Calculated properties

BiSbSeTe₂ (space group #12) / HSE06+D3(BJ) / calculated VBM–CBM gap 0.23 eV